First-principles data

Formula, System, Functional, Remark, C-13 A_iso for the atom with the most unpaired spin in the 0 charge state [MHz]
a Si dangling bond (backed by three C) with added S near the interface of SiO2 on the polar faces of 4H-SiC, "0.8 Å into the 4H-SiC from interface 1, the Si face, (0001), of 4H-SiC against SiO2", HSE06, one site in one model; the passivant also bonds to other atoms; its rebonding leaves an atom further out short of a bond; this method missed its lab check, 87.1